DFT results

Calculations on a freestanding sheet of triclinic SiAsS (P-1) (layer number N = 1) with HSE06+D3 yield a cleavage energy of 0.20 J/m2. Calculations on the (100) surface of tetragonal ScRu2Ga2 (P4/mbm) (7.0 Å thick film) with GGA-PBEsol yield a density of states within about 0.2 eV of the Fermi level of 0.672 states/eV per atom. With r2SCAN meta-GGA, we obtain for niobium on the scandium site (Nb_Sc) in hexagonal ScCuIn (P6_3/mmc) (on 1 of 12 sublattice sites) a substitution energy of 1.24 eV. With PBEsol+DMFT, we obtain for orthorhombic Co2CdSi (Cmmm) a largest lasting moment of a d shell in the paramagnet of 0.192 μB, a largest instantaneous moment of a d shell of 1.331 μB and a mass enhancement of the quasiparticles of 1.495. Calculations on cubic FeGa4 (Im-3m) with PBEsol+DMFT yield a largest lasting moment of a d shell in the paramagnet of 0.476 μB and a largest instantaneous moment of a d shell of 1.721 μB. With r2SCAN meta-GGA, we obtain for triclinic ordered Cs0.5Rb0.5Hg (P-1) a volume of 45.8 Å³/atom. Calculations on tetragonal SrRuRhP2 (I-4m2) with PET-MAD-S 1.6 (machine-learned potential) yield a shear modulus (Hill average) of 35.76 GPa, a Young's modulus (Hill average) of 94.93 GPa, an elastic constant C11 of 205.3 GPa, an elastic constant C12 of 68.39 GPa, an elastic constant C13 of 52.01 GPa and an elastic constant C33 of 111.9 GPa. With GGA-PBEsol, we obtain for the (110) surface of tetragonal Zr4NO (I4_1md) (10.7 Å thick film) a density of states within about 0.2 eV of the Fermi level of 1.016 states/eV per atom. Calculations on a neutral interstitial boron atom (B_i) in tetragonal CoPd8 (I4/mmm) (supercell size: 27 atoms) with r2SCAN meta-GGA yield a density of states within about 0.4 eV of the Fermi level of 0.939 states/eV per atom and a largest spin moment on one atom of 2.371 μB. With PBEsol+DMFT, we obtain for cubic ScZrCoZn (F-43m) a largest lasting moment of a d shell in the paramagnet of 0.390 μB and a largest instantaneous moment of a d shell of 1.511 μB. With GGA-PBEsol, we obtain for Pt substituting for Pd in Heusler ScPd2In (Fm-3m) (1 in 16) a density of states within about 0.4 eV of the Fermi level of 0.517 states/eV per atom. Calculations on sodium on the barium site (Na_Ba) in Ruddlesden-Popper Ba2ZrO4 (on 1 of 10 sublattice sites) with GGA-PBEsol yield a lattice constant a of 4.176 Å, a lattice constant c of 13.20 Å, a mean distance from the doped site to its 9 nearest neighbours of 2.945 Å and a change in volume per atom of -0.777 %.